* bare Mo(110), surface Mo atom (bonded to 10 Mo, and to 2 O and C of the adsorbate; 0.2 Å above the adsorbate-free surface's top heavy atom) beside the adsorbed product of the step CCTBA → CO* + C11H10Co2O5* (CCTBA dissociates at its Co-C bond), coverage 0.89 per nm²: r2SCAN+rVV10 (remark: the product may have lower forms) shortest Mo–Mo bond length 2.64 angstrom, longest Mo–Mo bond length 3.25 angstrom, shortest surface–adsorbate Mo–O distance 2.24 angstrom, d$_{max}$(Mo–O) to the adsorbate 2.34 angstrom, molybdenum–carbon bond distance to the adsorbate 2.33 angstrom